Relaxed structures from a DFT study of EtOH adsorbed on hydroxylated monoclinic ZrO2(001), with 7.5 bridging OH per nm²

They can include metastable forms and reference structures, such as a clean host or a free molecule. Learned potentials proposed many of the starting structures, and made any amorphous part.

A slab (C2H22O73Zr32), relaxed in r2SCAN+rVV10 with the first 36 atoms held:
129
Lattice="10.2553 0 0 0 10.4642 0 0 0 33" pbc="T T F"
H 3.344 1.965 5.001
H 8.471 1.965 5.001
H 3.344 7.197 5
H 8.47 7.197 5.002
O 3.894 1.322 5.456
O 9.021 1.323 5.457
O 3.893 6.554 5.456
O 9.021 6.554 5.457
H 0.603 0.282 5.557
H 5.73 0.278 5.562
H 0.602 5.511 5.561
H 5.73 5.51 5.561
O 4.349 3.903 5.783
O 9.478 3.904 5.783
O 4.349 9.136 5.783
O 9.477 9.136 5.783
O 1.222 0.825 6.076
O 6.349 0.824 6.078
O 1.222 6.057 6.077
O 6.349 6.056 6.077
Zr 3.026 5.014 6.702
Zr 8.153 5.014 6.702
Zr 3.026 10.246 6.702
Zr 8.154 10.246 6.702
Zr 5.121 2.435 6.93
Zr 10.249 2.435 6.93
Zr 5.122 7.667 6.93
Zr 10.249 7.667 6.93
O 1.74 3.493 7.247
O 6.868 3.492 7.246
O 1.74 8.725 7.247
O 6.868 8.724 7.247
O 3.649 1.244 8.036
O 8.777 1.244 8.037
O 3.649 6.476 8.036
O 8.777 6.476 8.037
O 4.072 3.926 8.341
O 9.194 3.924 8.343
O 4.07 9.156 8.336
O 9.195 9.155 8.336
O 0.863 1.639 8.838
O 5.989 1.639 8.844
O 0.861 6.871 8.842
O 5.989 6.869 8.848
Zr 2.496 2.799 9.237
Zr 7.619 2.804 9.246
Zr 2.498 8.029 9.237
Zr 7.625 8.034 9.241
Zr 4.757 0.223 9.671
Zr 9.883 0.226 9.671
Zr 4.766 5.453 9.683
Zr 9.887 5.456 9.675
O 1.317 4.288 9.985
O 6.443 4.282 10.01
O 1.311 9.514 9.984
O 6.434 9.51 9.996
O 3.191 1.337 10.62
O 8.309 1.34 10.631
O 3.191 6.566 10.634
O 8.313 6.57 10.636
O 3.665 3.878 10.926
O 8.789 3.885 10.939
O 3.655 9.107 10.915
O 8.782 9.114 10.915
O 0.403 0.934 11.546
O 5.53 0.93 11.563
O 0.407 6.161 11.556
O 5.532 6.156 11.584
Zr 2.086 4.984 11.873
Zr 7.239 5 11.906
Zr 2.09 10.231 11.857
Zr 7.217 10.224 11.876
Zr 4.37 2.432 12.308
Zr 9.465 2.417 12.316
Zr 4.334 7.647 12.312
Zr 9.468 7.649 12.309
O 0.897 3.519 12.653
O 6.032 3.55 12.697
O 0.862 8.81 12.68
O 5.979 8.793 12.694
O 2.798 1.29 13.205
O 7.884 1.3 13.229
O 2.74 6.526 13.235
O 7.893 6.541 13.246
O 3.222 3.983 13.51
O 3.202 9.216 13.489
O 8.322 9.214 13.489
O 8.368 3.999 13.559
O 10.233 1.694 14.279
O 5.092 1.773 14.336
O 5.011 7.018 14.348
O 10.205 7.002 14.275
Zr 1.734 2.728 14.563
Zr 6.852 2.811 14.633
Zr 1.706 8.04 14.582
Zr 6.814 8.007 14.607
Zr 3.832 0.21 14.842
Zr 8.925 0.204 14.848
Zr 3.746 5.459 14.877
Zr 8.939 5.506 14.958
O 0.484 4.285 15.329
O 5.588 4.446 15.409
O 0.509 9.653 15.437
O 5.657 9.675 15.445
O 2.489 1.289 15.775
O 7.622 1.326 15.797
H 6.215 5.101 15.792
O 7.427 6.496 15.772
O 2.373 6.554 15.821
H 1.137 10.247 15.891
H 6.279 10.262 15.915
H 1.048 4.694 15.999
O 2.903 3.887 16.1
O 2.979 9.112 16.062
O 8.118 9.067 16.06
O 8.055 3.913 16.154
H 3.466 3.239 16.532
H 8.612 3.212 16.503
H 8.714 8.424 16.458
H 3.535 8.453 16.485
H 0.723 6.495 16.787
O 10.003 6.418 16.901
H 10.229 3.98 18.131
H 8.606 5.873 18.254
C 9.679 6.064 18.263
C 0.21 4.861 18.731
H 1.285 5.043 18.661
H 9.876 6.935 18.895
H 10.226 4.639 19.772

A slab (C2H22O73Zr32), relaxed in r2SCAN+rVV10 with the first 36 atoms held:
129
Lattice="10.2553 0 0 0 10.4642 0 0 0 33" pbc="T T F"
H 3.344 1.965 5.001
H 8.471 1.965 5.001
H 3.344 7.197 5
H 8.47 7.197 5.002
O 3.894 1.322 5.456
O 9.021 1.323 5.457
O 3.893 6.554 5.456
O 9.021 6.554 5.457
H 0.603 0.282 5.557
H 5.73 0.278 5.562
H 0.602 5.511 5.561
H 5.73 5.51 5.561
O 4.349 3.903 5.783
O 9.478 3.904 5.783
O 4.349 9.136 5.783
O 9.477 9.136 5.783
O 1.222 0.825 6.076
O 6.349 0.824 6.078
O 1.222 6.057 6.077
O 6.349 6.056 6.077
Zr 3.026 5.014 6.702
Zr 8.153 5.014 6.702
Zr 3.026 10.246 6.702
Zr 8.154 10.246 6.702
Zr 5.121 2.435 6.93
Zr 10.249 2.435 6.93
Zr 5.122 7.667 6.93
Zr 10.249 7.667 6.93
O 1.74 3.493 7.247
O 6.868 3.492 7.246
O 1.74 8.725 7.247
O 6.868 8.724 7.247
O 3.649 1.244 8.036
O 8.777 1.244 8.037
O 3.649 6.476 8.036
O 8.777 6.476 8.037
O 4.071 3.926 8.341
O 9.194 3.924 8.343
O 4.07 9.156 8.336
O 9.196 9.155 8.336
O 0.863 1.638 8.837
O 5.989 1.639 8.844
O 0.861 6.87 8.841
O 5.989 6.869 8.848
Zr 2.496 2.799 9.238
Zr 7.619 2.804 9.246
Zr 2.498 8.029 9.237
Zr 7.625 8.034 9.241
Zr 4.757 0.223 9.672
Zr 9.883 0.226 9.671
Zr 4.766 5.453 9.683
Zr 9.887 5.456 9.675
O 1.316 4.285 9.987
O 6.443 4.282 10.01
O 1.31 9.514 9.984
O 6.434 9.51 9.997
O 3.191 1.337 10.62
O 8.309 1.34 10.631
O 3.191 6.566 10.634
O 8.313 6.57 10.636
O 3.664 3.878 10.927
O 8.789 3.885 10.939
O 3.655 9.107 10.916
O 8.782 9.115 10.915
O 0.404 0.937 11.545
O 5.53 0.93 11.563
O 0.409 6.163 11.553
O 5.532 6.156 11.585
Zr 2.086 4.984 11.873
Zr 7.237 5 11.906
Zr 2.09 10.232 11.858
Zr 7.217 10.224 11.876
Zr 4.369 2.431 12.31
Zr 9.465 2.418 12.316
Zr 4.334 7.648 12.312
Zr 9.467 7.647 12.308
O 0.894 3.525 12.659
O 6.031 3.55 12.698
O 0.86 8.812 12.681
O 5.979 8.793 12.694
O 2.797 1.29 13.206
O 7.885 1.3 13.228
O 2.741 6.526 13.235
O 7.892 6.541 13.245
O 3.221 3.983 13.511
O 3.201 9.215 13.489
O 8.323 9.213 13.49
O 8.367 3.998 13.558
O 10.233 1.694 14.28
O 5.091 1.772 14.336
O 5.011 7.02 14.35
O 10.208 6.996 14.267
Zr 1.732 2.73 14.567
Zr 6.853 2.809 14.634
Zr 1.705 8.039 14.581
Zr 6.813 8.008 14.608
Zr 3.831 0.21 14.843
Zr 8.925 0.204 14.848
Zr 3.746 5.459 14.877
Zr 8.939 5.504 14.956
O 0.478 4.279 15.347
O 5.588 4.446 15.409
O 0.508 9.65 15.438
O 5.659 9.677 15.446
O 2.49 1.289 15.777
O 7.616 1.32 15.796
H 6.215 5.099 15.793
O 7.429 6.497 15.771
O 2.371 6.552 15.82
H 1.135 10.242 15.895
H 6.281 10.273 15.905
H 1.048 4.693 16.009
O 2.904 3.888 16.101
O 2.979 9.111 16.063
O 8.122 9.066 16.063
O 8.052 3.912 16.151
H 8.736 8.419 16.43
H 3.467 3.242 16.536
H 8.62 3.228 16.518
H 3.534 8.45 16.484
H 0.72 6.495 16.784
O 9.998 6.43 16.879
H 8.546 6.021 18.219
C 9.627 6.158 18.247
H 10.088 5.216 18.563
H 9.54 8.228 18.83
C 10.031 7.305 19.142
H 0.856 7.462 19.113
H 9.746 7.096 20.174

A slab (C2H22O73Zr32), relaxed in r2SCAN+rVV10 with the first 36 atoms held:
129
Lattice="10.2553 0 0 0 10.4642 0 0 0 33" pbc="T T F"
H 3.344 1.965 5.001
H 8.471 1.965 5.001
H 3.344 7.197 5
H 8.47 7.197 5.002
O 3.894 1.322 5.456
O 9.021 1.323 5.457
O 3.893 6.554 5.456
O 9.021 6.554 5.457
H 0.603 0.282 5.557
H 5.73 0.278 5.562
H 0.602 5.511 5.561
H 5.73 5.51 5.561
O 4.349 3.903 5.783
O 9.478 3.904 5.783
O 4.349 9.136 5.783
O 9.477 9.136 5.783
O 1.222 0.825 6.076
O 6.349 0.824 6.078
O 1.222 6.057 6.077
O 6.349 6.056 6.077
Zr 3.026 5.014 6.702
Zr 8.153 5.014 6.702
Zr 3.026 10.246 6.702
Zr 8.154 10.246 6.702
Zr 5.121 2.435 6.93
Zr 10.249 2.435 6.93
Zr 5.122 7.667 6.93
Zr 10.249 7.667 6.93
O 1.74 3.493 7.247
O 6.868 3.492 7.246
O 1.74 8.725 7.247
O 6.868 8.724 7.247
O 3.649 1.244 8.036
O 8.777 1.244 8.037
O 3.649 6.476 8.036
O 8.777 6.476 8.037
O 4.072 3.926 8.341
O 9.194 3.924 8.344
O 4.07 9.156 8.335
O 9.196 9.155 8.336
O 0.863 1.638 8.837
O 5.989 1.639 8.844
O 0.861 6.87 8.842
O 5.989 6.869 8.848
Zr 2.496 2.799 9.237
Zr 7.619 2.804 9.246
Zr 2.498 8.029 9.236
Zr 7.625 8.034 9.241
Zr 4.758 0.222 9.671
Zr 9.883 0.226 9.671
Zr 4.767 5.452 9.683
Zr 9.887 5.456 9.675
O 1.316 4.286 9.987
O 6.444 4.282 10.01
O 1.31 9.513 9.984
O 6.435 9.511 9.996
O 3.191 1.337 10.619
O 8.309 1.339 10.631
O 3.191 6.566 10.633
O 8.314 6.57 10.635
O 3.664 3.877 10.926
O 8.789 3.884 10.94
O 3.655 9.106 10.914
O 8.782 9.113 10.915
O 0.404 0.937 11.543
O 5.53 0.929 11.563
O 0.407 6.162 11.556
O 5.532 6.154 11.585
Zr 2.086 4.983 11.873
Zr 7.239 5 11.908
Zr 2.09 10.232 11.856
Zr 7.218 10.224 11.876
Zr 4.371 2.432 12.309
Zr 9.465 2.417 12.318
Zr 4.333 7.647 12.31
Zr 9.466 7.648 12.309
O 0.895 3.523 12.659
O 6.035 3.548 12.697
O 0.86 8.811 12.681
O 5.979 8.791 12.691
O 2.799 1.29 13.204
O 7.884 1.3 13.229
O 2.739 6.526 13.233
O 7.895 6.541 13.243
O 3.221 3.983 13.51
O 3.202 9.217 13.486
O 8.322 9.215 13.488
O 8.369 4 13.564
O 10.234 1.688 14.275
O 5.092 1.772 14.335
O 5.007 7.02 14.347
O 10.203 7.002 14.283
Zr 1.733 2.725 14.565
Zr 6.854 2.809 14.635
Zr 1.704 8.044 14.579
Zr 6.813 8.006 14.603
Zr 3.834 0.209 14.841
Zr 8.925 0.2 14.85
Zr 3.744 5.459 14.875
Zr 8.94 5.502 14.965
O 0.473 4.263 15.351
O 5.585 4.447 15.404
O 0.511 9.654 15.438
O 5.659 9.676 15.443
O 2.493 1.288 15.776
O 7.621 1.323 15.797
H 6.214 5.108 15.774
O 7.419 6.49 15.76
O 2.363 6.551 15.816
H 1.138 10.245 15.895
H 6.281 10.263 15.912
H 1.05 4.667 16.013
O 2.9 3.889 16.099
O 2.98 9.109 16.057
O 8.117 9.06 16.058
O 8.05 3.912 16.157
H 3.461 3.246 16.541
H 8.612 3.221 16.521
H 8.705 8.422 16.478
H 3.532 8.453 16.49
H 0.76 6.467 16.682
O 10.057 6.394 16.913
H 10.116 4.77 18.211
H 7.804 5.705 18.192
C 9.945 5.852 18.252
C 8.579 6.163 18.805
H 8.409 7.241 18.832
H 0.481 6.302 18.857
H 8.503 5.774 19.822

A slab (C2H22O73Zr32), relaxed in r2SCAN+rVV10 with the first 36 atoms held:
129
Lattice="10.2553 0 0 0 10.4642 0 0 0 33" pbc="T T F"
H 3.344 1.965 5.001
H 8.471 1.965 5.001
H 3.344 7.197 5
H 8.47 7.197 5.002
O 3.894 1.322 5.456
O 9.021 1.323 5.457
O 3.893 6.554 5.456
O 9.021 6.554 5.457
H 0.603 0.282 5.557
H 5.73 0.278 5.562
H 0.602 5.511 5.561
H 5.73 5.51 5.561
O 4.349 3.903 5.783
O 9.478 3.904 5.783
O 4.349 9.136 5.783
O 9.477 9.136 5.783
O 1.222 0.825 6.076
O 6.349 0.824 6.078
O 1.222 6.057 6.077
O 6.349 6.056 6.077
Zr 3.026 5.014 6.702
Zr 8.153 5.014 6.702
Zr 3.026 10.246 6.702
Zr 8.154 10.246 6.702
Zr 5.121 2.435 6.93
Zr 10.249 2.435 6.93
Zr 5.122 7.667 6.93
Zr 10.249 7.667 6.93
O 1.74 3.493 7.247
O 6.868 3.492 7.246
O 1.74 8.725 7.247
O 6.868 8.724 7.247
O 3.649 1.244 8.036
O 8.777 1.244 8.037
O 3.649 6.476 8.036
O 8.777 6.476 8.037
O 4.067 3.924 8.341
O 9.196 3.924 8.341
O 4.067 9.156 8.341
O 9.197 9.155 8.339
O 0.867 1.63 8.834
O 5.99 1.637 8.843
O 0.866 6.862 8.838
O 5.99 6.869 8.842
Zr 2.494 2.799 9.24
Zr 7.623 2.8 9.242
Zr 2.495 8.031 9.241
Zr 7.624 8.032 9.241
Zr 4.759 0.225 9.675
Zr 9.888 0.225 9.674
Zr 4.759 5.457 9.677
Zr 9.886 5.457 9.676
O 1.302 4.269 10.008
O 6.437 4.279 9.998
O 1.305 9.504 10.003
O 6.439 9.513 9.995
O 3.19 1.339 10.625
O 8.317 1.335 10.628
O 3.188 6.57 10.633
O 8.317 6.569 10.627
O 3.655 3.882 10.928
O 8.785 3.88 10.93
O 3.657 9.114 10.929
O 8.789 9.112 10.926
O 0.419 0.951 11.545
O 5.533 0.934 11.563
O 0.415 6.181 11.552
O 5.535 6.166 11.56
Zr 2.087 4.994 11.881
Zr 7.22 4.992 11.88
Zr 2.093 10.228 11.879
Zr 7.218 10.224 11.877
Zr 4.348 2.425 12.313
Zr 9.476 2.416 12.318
Zr 4.347 7.652 12.315
Zr 9.481 7.656 12.313
O 0.847 3.595 12.722
O 5.997 3.567 12.696
O 0.865 8.814 12.713
O 5.999 8.792 12.687
O 2.773 1.293 13.218
O 7.89 1.295 13.222
O 2.76 6.527 13.237
O 7.91 6.526 13.219
O 3.205 3.975 13.509
O 8.336 3.974 13.52
O 3.213 9.208 13.519
O 8.338 9.208 13.509
O 10.226 1.713 14.288
O 5.08 1.769 14.33
O 5.093 6.979 14.303
O 10.232 6.974 14.321
Zr 1.704 2.803 14.623
Zr 6.843 2.789 14.622
Zr 1.722 8.033 14.622
Zr 6.845 8.011 14.607
Zr 3.796 0.24 14.861
Zr 8.93 0.218 14.858
Zr 8.939 5.446 14.863
Zr 3.809 5.45 14.856
O 5.623 4.432 15.427
O 5.622 9.648 15.421
O 0.435 4.324 15.46
O 0.49 9.637 15.459
O 7.619 1.336 15.791
O 2.474 1.352 15.789
O 7.592 6.547 15.777
O 2.571 6.632 15.826
H 6.244 5.004 15.916
H 1.103 10.19 15.975
H 6.233 10.187 15.953
O 2.938 3.934 16.099
O 8.04 3.916 16.116
O 8.062 9.13 16.092
O 2.937 9.179 16.112
H 0.76 4.63 16.347
H 8.602 3.252 16.526
H 3.499 8.513 16.516
H 3.464 3.289 16.579
H 8.605 8.483 16.55
H 10.08 6.986 17.013
H 1.836 5.902 17.239
O 1.103 5.535 17.781
C 0.181 6.599 17.988
H 8.755 5.287 18.301
H 0.684 7.439 18.483
C 9.271 6.103 18.809
H 8.549 6.906 18.967
H 9.62 5.749 19.78
